1. an O vacancy in amorphous In-Ga-Zn oxide (In:Ga:Zn = 3:2:1), 174-atom sample no. 6: DD-PBE0 + transition-state theory with r²SCAN prefactors (remark: a learned potential made the glass; not checked against measurements) log10 of the defect's diffusivity in cm²/s (charge +2, at 100 °C) -19.9, log10 of the defect's diffusivity in cm²/s (charge +2, at 200 °C) -15.5, log10 of the defect's diffusivity in cm²/s (charge +2, at 300 °C) -12.7, log10 of the defect's diffusivity in cm²/s (charge +2, at 400 °C) -10.6
2. gas-phase reaction ZrF4 + CH3OH → Zr(CH3O)F3 + HF: ωB97M-V//ωB97X-D3(BJ) (remark: this method missed its lab check on activation energies; the saddle lies below the separated products) activation enthalpy at 298 K (from separated reactants, singlet path) -6.1 kJ/mol
3. the gas-phase reaction TaCl4(SH) → TaCl4 + SH: a collision-limit estimate on ωB97M-V//PBE0-D3(BJ) (remark: not checked against measurements) log10 of an upper bound on the high-pressure rate constant in s⁻¹ (200 °C) -11.2, log10 of an upper bound on the high-pressure rate constant in s⁻¹ (300 °C) -6.1, log10 of an upper bound on the high-pressure rate constant in s⁻¹ (400 °C) -2.6
4. single Co adatom on the Mo(110) surface whose outermost layer is one-quarter Si: r²SCAN+rVV10 (remark: this method missed its lab check on metal adatoms; functionals disagree on its spin; the added element's arrangement is assumed) adsorption energy from the free atom (negative if bound) -4.111 eV
5. amorphous In2O3, In atom (bonded to 6 O; 3.85 Å from the defect) at an O vacancy holding two H (charge 0; as two H on metals; the missing O was bonded to 4 In; nearest metals In at 2.0 Å, In at 2.1 Å, In at 2.9 Å, In at 3.2 Å and In at 3.6 Å): LAK on r²SCAN geometries (remark: such values missed their lab check, which had only other elements; a learned potential made the glass; the structure isn't a minimum in HSE06; the sign means little, as η is near 1) quadrupole coupling C_Q of ¹¹⁵In -142 MHz
6. amorphous In-Ga-Zn oxide (In:Ga:Zn = 3:1:2), O atom (bonded to 2 In and 2 Zn at 1.94 to 2.16 Å), defect-free, quenched sample 5: r²SCAN (remark: such values missed their lab check; a learned potential made the glass) quadrupole coupling C_Q of ¹⁷O -1.80 MHz, field-gradient asymmetry η 0.35
7. (0001)-oriented wurtzite Al0.67Sc0.33N between shorted (111)-oriented platinum electrodes, 10 cation planes thick, ordered alloy with zigzag chains of the rarer cation, fcc Pt strained to fit the film, abrupt single-domain model: PBEsol on r²SCAN+rVV10 geometries (remark: the same calculation in HSE06 missed its lab check) electron barrier (interface that the polarization points away from) 1.56 eV, electron barrier (interface that the polarization points toward) 1.86 eV, hole barrier (interface that the polarization points away from) 1.28 eV, hole barrier (interface that the polarization points toward) 0.98 eV
8. pair of neutral Xe and Ir atoms in vacuum, lowest electronic state found, relative to the separate atoms: scalar-relativistic MP2 (remark: not checked against measurements) interaction energy (1 Å apart) 339.4 eV, interaction energy (1.1 Å apart) 217.1 eV
9. Pb2ZrTiO6 (lead zirconate titanate 50/50) (R3m), lead-site molybdenum, on the 3a site with 9 O neighbours at a mean 2.77 Å: r²SCAN (remark: a lower state may be missing; the spin is unsure) unpaired electrons (charge -3) 1, unpaired electrons (charge -4) 0.0, local moment on the Mo atom (charge +3, in its PAW sphere) 0.86 μB, local moment on the Mo atom (charge +2, in its PAW sphere) 1.69 μB, local moment on the Mo atom (charge +1, in its PAW sphere) 2.49 μB, local moment on the Mo atom (charge -1, in its PAW sphere) 2.51 μB
10. rutile tin(IV) oxide, defect pair of hydrogen at an interstitial site and oxygen-site nitrogen, charge +1, spin 1/2, about Cs symmetry, nucleus: O with 3 Sn at 2.05 to 2.09 Å, 2.9 Å from the atom with the most spin, mean of 2 alike: PBEsol on HSE06 geometries (remark: a lower, rearranged state exists) isotropic ¹⁷O hyperfine coupling a -0.84 MHz, axial ¹⁷O hyperfine coupling b (A∥ = a + 2b) -4.01 MHz, quadrupole coupling eQVzz/h of ¹⁷O 6.35 MHz, net spin on the atom (in its Voronoi cell) 0.022 electrons
11. the gas-phase reaction AlH2(OEt) → AlH + EtOH: transition-state theory on ωB97M-V//PBE0-D3(BJ) (remark: not checked against measurements) log10 of the high-pressure rate constant in s⁻¹ (200 °C) -19.6, log10 of the high-pressure rate constant in s⁻¹ (300 °C) -13.8, log10 of the high-pressure rate constant in s⁻¹ (400 °C) -9.7
12. orthorhombic nickel monosilicide (Pnma), defect pair of a silicon vacancy and silicon-site germanium, in the lowest form on its migration path: RPBE (remark: a rival form or path lies close; not checked against measurements) lowest principal value of the elastic dipole (positive if it expands the crystal) -5.9 eV, middle principal value of the elastic dipole (positive if it expands the crystal) -2.9 eV, highest principal value of the elastic dipole (positive if it expands the crystal) 2.9 eV